r2SCAN+rVV10 with HSE06 band edges predicts that the thorium(100)/barium hydride iodide (001) contact (remark: this method failed a lab check: a barrier's change between two metals on one substrate) has an electron barrier of 0.44 eV and a hole barrier of 3.05 eV.

r2SCAN with HSE06 band edges gives a Nb3Pb contact to AlGaN2(000-1) (remark: this method failed its lab check) an electron barrier of 2.01 eV and a hole barrier of 2.17 eV.

r2SCAN with HSE06 band edges predicts that a Pd2Ga contact to aluminum nitride (0001) (remark: this method failed its lab check) has an electron barrier of 2.51 eV and a hole barrier of 3.09 eV.

r2SCAN+rVV10 with HSE06 band edges predicts that P6/mmm SrAg5(11-21) on R-3c Al2O3(01-12) (remark: this method failed a lab check: a barrier's change between two metals on one substrate) has an electron barrier of 3.64 eV and a hole barrier of 4.56 eV.

r2SCAN+rVV10 with HSE06 band edges predicts that P63/mmc Co(10-10) on Fm-3m BaSe(100) (remark: this method failed a lab check: a barrier's change between two metals on one substrate) has an electron barrier of 0.51 eV and a hole barrier of 2.16 eV.

r2SCAN+rVV10 with HSE06 band edges predicts that the neodymium monotelluride (100)/4H silicon carbide (0001)A contact (remark: this method failed a lab check: a barrier's change between two metals on one substrate; 4f levels left out) has an electron barrier of 1.50 eV and a hole barrier of 1.65 eV.

HSE06 gives interstitial H at the Sc3Si5(11-20)/Si(001) interface (1.12·10¹⁴ at./cm²) (remark: an idealized interface; the same calculation in r2SCAN failed its lab check) an electron barrier of 0.15 eV and a hole barrier of 1.00 eV.

r2SCAN+rVV10 with HSE06 band edges gives the Pd5B2(201)/tellurium dioxide (101) contact (remark: this method failed a lab check: a barrier's change between two metals on one substrate) an electron barrier of 1.87 eV and a hole barrier of 2.25 eV.